Simulation summary

Within r²SCAN+U, scaled to measurement, Cd2Nb2O7 (cadmium pyroniobate) (Fd-3m, #227) (ion: Mn4+) is found to have an energy of Mn⁴⁺'s ²E line from r2SCAN+U of 1.77 eV.